r2SCAN meta-GGA gives dolomite-type SrSn(BO3)2 (at 600 K) an a-axis lattice thermal conductivity of a single 100 nm grain of 3.5 W m-1 K-1, a lattice thermal conductivity along the b axis within a single 100 nm grain of 3.5 W m-1 K-1 and a κ_L along c in a single 100 nm grain of 2.0 W m-1 K-1.

r2SCAN meta-GGA predicts that NiGe3P4 in I-42m, #121 (at 600 K) has an a-axis lattice thermal conductivity of a single 100 nm grain of 11 W m-1 K-1, a lattice thermal conductivity along the b axis within a single 100 nm grain of 11 W m-1 K-1 and a κ_L along c in a single 100 nm grain of 9.4 W m-1 K-1.

r²SCAN+rVV10 gives Rb3FeS3 in Cmce, #64 (at 300 K) an a-axis lattice thermal conductivity of a single 100 nm grain of 0.52 W m-1 K-1, a lattice thermal conductivity along the b axis within a single 100 nm grain of 0.47 W m-1 K-1 and a κ_L along c in a single 100 nm grain of 0.58 W m-1 K-1.

r2SCAN meta-GGA predicts that HgMoO4 in C2/c, #15 (at 300 K) has an a-axis lattice thermal conductivity of a single 100 nm grain of 3.3 W m-1 K-1, a lattice thermal conductivity along the b axis within a single 100 nm grain of 1.2 W m-1 K-1 and a κ_L along c in a single 100 nm grain of 2.8 W m-1 K-1.

r2SCAN meta-GGA predicts that Na5Co2S4Br in I4mm, #107 (at 300 K) has an a-axis lattice thermal conductivity of a single 100 nm grain of 0.95 W m-1 K-1, a lattice thermal conductivity along the b axis within a single 100 nm grain of 0.95 W m-1 K-1 and a κ_L along c in a single 100 nm grain of 1.7 W m-1 K-1.

r²SCAN+U gives NiSn(BO3)2 in R-3 (at 600 K) an a-axis lattice thermal conductivity of a single 100 nm grain of 6.3 W m-1 K-1, a lattice thermal conductivity along the b axis within a single 100 nm grain of 6.3 W m-1 K-1 and a κ_L along c in a single 100 nm grain of 4.5 W m-1 K-1.

r²SCAN+rVV10 gives gamma-ZnCl2 (at 300 K) an a-axis lattice thermal conductivity of a single 100 nm grain of 3.4 W m-1 K-1, a lattice thermal conductivity along the b axis within a single 100 nm grain of 3.4 W m-1 K-1 and a κ_L along c in a single 100 nm grain of 0.37 W m-1 K-1.

r2SCAN meta-GGA predicts that Zn2SiO5 in Imm2, #44 (at 600 K) has an a-axis lattice thermal conductivity of a single 100 nm grain of 2.3 W m-1 K-1, a lattice thermal conductivity along the b axis within a single 100 nm grain of 2.1 W m-1 K-1 and a κ_L along c in a single 100 nm grain of 2.3 W m-1 K-1.